DFT results

Within LDA, a P atom occupying a S lattice site (P_S) (next to 2 Mo and 1 V) in V₂TiMoS₈ (Pmm2) (12.5% P) is found to have a density of states within about 0.4 eV of the Fermi energy of 0.558 states/eV per atom, a spin polarisation in the vicinity of the Fermi level of -0.74 %, a net spin magnetic moment per cell of 0.221 μ_B and a max. atomic spin moment m_s of 0.131 μ_B.

IrCuO₄ (I4₁md) was studied in GGA-PBEsol, where its density of states within about 0.4 eV of the Fermi energy equals 0.597 states/eV per atom.

A Si atom occupying an Al lattice site (SiAl) in SrGa₃Al₄ (P4/mmm) (1 in 16) was studied in GGA-PBEsol, where its density of states within about 0.4 eV of the Fermi energy equals 0.286 states/eV per atom.

Ca₂LaRh (Cmcm) was studied in optB88-vdW, where its density of states within about 0.4 eV of the Fermi energy equals 0.770 states/eV per atom.

Within r²SCAN, a neutral Sn monovacancy (VSn) (site 2 of 3) in Ca₂RhIr₃Sn₄ (P4̄m2) (30-atom cell) is found to have a density of states within about 0.4 eV of the Fermi energy of 0.455 states/eV per atom.

Within HSE, a neutral Ti antisite on the As site (TiAs) (next to 3 Ti and 3 Zr) in Zr₃TiSb₂As₂ (P3m1) (32-atom cell) is found to have a density of states within about 0.4 eV of the Fermi energy of 0.437 states/eV per atom.

Within r²SCAN, V7WMo4Pd4 (I4mm) (remark: doubtful: the average over energy may be far from the value at the Fermi level itself, and can even change the other way) is found to have a density of states within about 0.4 eV of the Fermi energy of 0.701 states/eV per atom.

Within AM05, Cd substituting for Mg in Mg2Pt9Sb (P4/mmm) (1 in 8) is found to have a density of states within about 0.4 eV of the Fermi energy of 0.628 states/eV per atom.

RuFeP2 (Pmc21) was studied in GGA-PBEsol, where its density of states within about 0.4 eV of the Fermi energy equals 0.484 states/eV per atom, its spin polarisation in the vicinity of the Fermi level equals -10.53 %, its shear modulus (VRH average) equals 123.9 GPa, its isotropic Young's modulus in the Voigt–Reuss–Hill (VRH) scheme equals 316.1 GPa, its max. atomic spin moment m_s equals 0.166 μ_B and its polycrystalline Poisson's ratio ν (Hill average) equals 0.276.

A Mo atom occupying a W lattice site (MoW) (next to 4 Ta and 4 W) in Ta₂W₅ (R3̄m) (1 in 20) was studied in GGA-PBEsol, where its density of states within about 0.4 eV of the Fermi energy equals 0.415 states/eV per atom.

Within GGA-PBEsol, a Pd atom occupying a Ni lattice site (PdNi) (site 1 of 3) in Fe₄PtNi₃ (P4/mmm) (1 in 12) is found to have a density of states within about 0.4 eV of the Fermi energy of 0.826 states/eV per atom, a spin polarisation in the vicinity of the Fermi level of -26.18 %, a net spin magnetic moment per cell of 51.52 μ_B and a max. atomic spin moment m_s of 2.727 μ_B.

Within r2SCAN+rVV10, Re3CdGe2 (P6/mmm) is found to have a density of states within about 0.4 eV of the Fermi energy of 0.575 states/eV per atom.

Within r²SCAN, a neutral Ga monovacancy (VGa) in Rh₇Ga (Fm3̄m) (32-atom cell) is found to have a density of states within about 0.4 eV of the Fermi energy of 1.060 states/eV per atom.

ZrIr2Ni (P4/mmm) was studied in GGA-PBEsol, where its density of states within about 0.4 eV of the Fermi energy equals 0.763 states/eV per atom, its shear modulus (VRH average) equals 132.7 GPa, its isotropic Young's modulus in the Voigt–Reuss–Hill (VRH) scheme equals 340.1 GPa, its single-crystal elastic constant C11 equals 396.7 GPa, its single-crystal elastic constant C12 equals 179.5 GPa and its single-crystal elastic constant C13 equals 201.8 GPa.

A neutral Pd monovacancy (VPd) (site 2 of 5) in MoPd₁₂Au₃ (P4/mmm) (32-atom cell) was studied in GGA-PBEsol, where its density of states within about 0.4 eV of the Fermi energy equals 1.105 states/eV per atom.

Within GGA-PBEsol, V₅Pd₇ (C2/m) is found to have a density of states within about 0.4 eV of the Fermi energy of 0.989 states/eV per atom, a shear modulus (VRH average) of 90.59 GPa, an isotropic Young's modulus in the Voigt–Reuss–Hill (VRH) scheme of 238.9 GPa, a polycrystalline Poisson's ratio ν (Hill average) of 0.319, a v_L (polycrystal) of 5.822 km s⁻¹ and a S-wave velocity of the polycrystalline material of 3.003 km s⁻¹.